We ran HSE06 on r2SCAN geometries on SnO2:W (P42/mnm, 4.17% of the Sn sublattice, [W] = 1.1×10²¹ cm⁻³) (periodic charge-neutral doping, pristine r2SCAN lattice constants, SOC not included) (remark: not checked against measurements; dopant states pin the Fermi level, so the carrier count is an estimate) and found that its calculated average position of the spin-majority impurity-derived gap band with respect to the valence band top is 2.16 eV, its calculated lower edge of the spin-up (majority) impurity band in the bandgap relative to E_V is 2.15 eV, its calculated in-gap IB maximum, E_max − E_v (majority spin) is 2.17 eV, its electron filling of the in-gap majority-spin dopant band is 100 %, its degree of localisation on W of the majority-spin impurity band in the gap is 72 % and its contribution from the neighbours of W to the impurity band in the band gap (majority spin) is 8 %.